indium cluster (n = 4) on a bare InP(110) substrate (unreacted with the surface) was studied in r2SCAN+rVV10 (remark: this method missed its lab check; the heaped form may be barely stable, or a saddle; the flat form isn't level), where its energy of the heaped or upright form less the flat-lying form equals 1.00 eV. Within rev-vdW-DF2, CCHCHCHCO adsorbed on Ir(100) (remark: this method missed its lab check) is found to have a formation energy (against CH4(g), H2O(g) and H2(g)) of 4.67 eV. interstitial Rh in amorphous GeO<sub>2</sub> (q = +1, ensemble mean over amorphous models, lowest-energy site in each) was studied in r²SCAN (remark: this method missed its lab check; a learned potential made the glass), where its distance from Rh to its nearest atom equals 2.13 Å. H at an interstitial site in amorphous In-Mg-Zn oxide (In:Mg:Zn = 3:1:2 at. ratio) (E<sub>F</sub> at the CBM, referenced to ½H<sub>2</sub>) was studied in DD-PBE0 (remark: a learned potential made the glass; not checked against measurements), where its standard deviation over sites of the formation energy (charge +1) equals 0.25 eV and its standard deviation over sites of the formation energy (charge -1, counting only the hydride at -1) equals 0.32 eV. A nearest-neighbor Ti<sub>Ga</sub>–O<sub>i</sub> pair in beta-gallium(III) oxide (charge 0, spin 1/2, on the Ga site with 6 O at a mean 2.00 Å, about C1 symmetry, nucleus: Ga with 6 O at 1.88 to 2.14 Å, 3.35 Å from the atom with the most spin) was studied in PBEsol on HSE06 geometries (remark: this charge is never the stable one), where its quadrupole coupling eQVzz/h of ⁶⁹Ga equals -19.3 MHz and its net spin on the atom (in its Voronoi cell) equals 0.000 electrons. Within LDA, (Y, P) co-doped rutile TiO<sub>2</sub> with 1 Y and 1 P on Ti sites in 16 formula units (energetically most favorable arrangement found, no external stress, P1 space group, axes of the rutile parent cell with a ≤ b, single-domain fixed-cell response at 0 K) (remark: the same calculation in r2SCAN+rVV10 missed its lab check; the rutile cell can't hold a distortion that may lower it; the cell is polar, so this may be a frozen ferroelectric's response; undoped rutile TiO2 comes out much too soft) is found to have a permittivity between fields of ±1 MV/cm (along c) of 131, a polarization induced by 1 MV/cm (along c, in the stiffer sense) of 11.35 μC/cm², an energy density stored at 1 MV/cm (along c, in the stiffer sense) of 5.24 J/cm³, a polarization induced by 1 MV/cm (along c, in the softer sense) of 11.74 μC/cm² and an energy density stored at 1 MV/cm (along c, in the softer sense) of 5.48 J/cm³. Within r2SCAN with half a core hole, an O atom (neighbours Ga at 1.85 Å (which has 4 O), Zn at 2.04 Å (4 O), In at 2.11 Å (5 O), Zn at 2.26 Å (4 O); 3.52 Å from the defect) at an O vacancy (charge +2; the missing O was bonded to 1 In, 1 Ga and 1 Zn; nearest metals Ga at 1.8 Å, Zn at 2.1 Å, In at 2.4 Å, Zn at 3.3 Å and In at 3.4 Å) in a-In–Ga–Zn–O with cation ratio In:Ga:Zn = 5:1:3 (smeared by 1 eV, energy axis anchored to the peak position measured for ZnO) (remark: not checked against measurements; a learned potential made the glass) is found to have a peak cross-section of the O K-edge absorption (1st of 3 peaks) of 1.31 Mb, a peak cross-section of the O K-edge absorption (2nd of 3 peaks) of 0.60 Mb and a peak cross-section of the O K-edge absorption (3rd of 3 peaks) of 0.55 Mb. The band of the C-C stretch of CH3 bonded to C (mixed with the rock of CH3 bonded to C; one mode per cell) at the reacting site before the step O-Ru(EtCp)* + N2H4 → O-Ru(NHNH2)* + EtCpH (earlier: Ru(EtCp)(dmpd) binds at O-H and loses dmpd as Hdmpd; dmpd = 2,4-dimethylpentadienyl) on (101)-oriented alpha-cristobalite SiO<sub>2</sub> with 4.9 Q3 Si-OH surface sites per nm² (1.6 nm² surface cell) was studied in r2SCAN+rVV10, where its mean length of the stretching bonds equals 1.524 Å, its Cartesian force constant between the bond's two atoms (along the bond) equals 18.4 eV/Å² and its share of the named motion in the band equals 40 %.